Calculations on Al1 Co1 Fe1 Ga1 Ir2 Mn2 (Pmm2, No. 25) (1 + 1 superlattice) with r2SCAN+rVV10 yield a net spin moment of 1.41 μB per atom.
Calculations on Ca2 Ge1 Pd4 Si2 Sn1 (P4mm, No. 99) (2 + 2 superlattice) with HSE06 yield a theoretical band gap E$_g$ of 0.00 eV.
Calculations on Cd1 In1 Sb1 Se1 (R3m, No. 160) with r2SCAN yield a ΔH$_f$ of -0.47 eV per atom.
Calculations on Co1 Fe3 (Pmmn, No. 59) with PBEsol (remark: doubtful) yield a net spin moment of 0.16 μB per atom. Experiment gives Co1 Fe3 (phase not stated) a saturation moment per atom of 2.5 μB (approximate peak value of Fe-Co alloys near this composition).